Calculated properties

r2SCAN+rVV10 run on silicon (100) surface in the 2×1 reconstruction with one chlorine atom at each end of every dimer, etch step (*Si)2(*SiCl)SiCl + CF2(g) → (*Si)(*SiCl)SiCl-CF2-*Si (CF2 inserting into the Si-Si back bond), periodic slab with a lateral area of 1.18 nm² finished: Si-C distance at the transition state (a bond that the reaction forms, shorter of two) = 1.93 Å, Si-C distance at the transition state (a bond that the reaction forms, longer of two) = 2.60 Å, scissile Si–Si bond length in the transition-state geometry = 2.58 angstrom
r2SCAN+rVV10 run on bare Ru(0001), reaction SiMe3* → SiMe2* + Me* (further dissociation; following SiMe3(NMe2) → SiMe3* + NMe2*; the grafted Si is bonded to three Ru of the surface), 1.01 nm² cell finished: R(Si-C) in the transition-state geometry, bond broken = 2.19 angstrom, lower-bound estimate of the transition structure's imaginary frequency = 153 1/cm
r2SCAN+rVV10 run on otherwise H-terminated 4H-SiC(000-1), reaction SiH2(g) + CH3* → CH2(SiH3)* (insertion in a surface bond) at a surface C atom, neighbouring C site occupied by H, cell area 0.98 nm² finished: transition-state interatomic distance of the Si–C bond made in the reaction = 2.37 angstrom, transition-state interatomic distance of the Si–H bond made in the reaction = 1.49 angstrom, R(C-H) in the transition-state geometry, bond broken = 1.71 angstrom, lower-bound estimate of the transition structure's imaginary frequency = 983 1/cm
r2SCAN+rVV10 run on amorphous SiO2 surface bearing 4.1 OH per square nanometre, etch step (*O)SiF3 + CF2(g) → SiF3-CF2-*O (CF2 inserting into the Si-O back bond; once the site has reacted with 2 HF), starting geometry around one Si atom: Si-F bonds of 1.56, 1.57 and 1.57 Å, Si-O bond of 1.60 Å, in a cell of 1.45 nm² (remark: one patch of a glass that a learned potential made; one site of one small amorphous model; the surface is metastable, as it has a lower form) finished: r(Si-C) at the TS, bond formed = 1.91 angstrom, r(O-C) at the TS, bond formed = 1.62 angstrom, interatomic Si-O distance in the activated complex (bond cleaved by the reaction) = 1.81 angstrom, lower-bound estimate of the imaginary harmonic frequency at the transition state = 155 1/cm